GGA-PBE predicts that Co2HfSi2Ti (P2_1/m, #11) has an average distance from the Hf site to its 15 nearest neighbors of 2.915 Å.
GGA-PBE gives Hf3Si2W (C2, #5) an average distance from the Hf site to its 15 nearest neighbors of 3.115 Å.